optB88-vdW run on hexagonal tantalum nitride (space group P6_3/mmc, #194) finished: N(E) within ~0.2 eV of EF = 0.264 states/eV per atom, average band velocity magnitude at EF = 4.727 10⁵ m/s
WC run on cubic GaPbTa6 (space group Pm-3, #200) finished: N(E) within ~0.2 eV of EF = 1.357 states/eV per atom
LDA (VWN) run on Fe (space group Fm-3m) (remark: doubtful) finished: N(E) within ~0.2 eV of EF = 1.608 states/eV per atom, average band velocity magnitude at EF = 3.790 10⁵ m/s
DFT-r2SCAN run on hexagonal close-packed magnesium, at p = 1.5 GPa (remark: doubtful) finished: N(E) within ~0.2 eV of EF = 0.324 states/eV per atom
DFT-PBEsol run on S4SnV, freestanding sheet, keeping the NbSnS4 lattice finished: N(E) within ~0.2 eV of EF = 0.425 states/eV per atom, electron spin polarization in an energy window around EF = 57.13 %, maximum local spin moment = 0.619 μB
DFT (LDA) run on PtPb2 (space group P-3m1), on the lattice of PtSb2 finished: N(E) within ~0.2 eV of EF = 0.455 states/eV per atom, average band velocity magnitude at EF = 11.51 10⁵ m/s
DFT-PBE run on HfTi3N4 (space group C2/m), -3% biaxial strain in the (100) plane finished: N(E) within ~0.2 eV of EF = 0.402 states/eV per atom, elastic strain energy = 30.48 meV atom⁻¹, average in-plane stress (tensile positive) = -16.55 GPa
DFT-PBEsol run on ZrTi3Si3Ge (space group Pm), +1.2% biaxial strain in the (001) plane finished: N(E) within ~0.2 eV of EF = 0.296 states/eV per atom, elastic strain energy = 3.583 meV atom⁻¹, average in-plane stress (tensile positive) = 3.168 GPa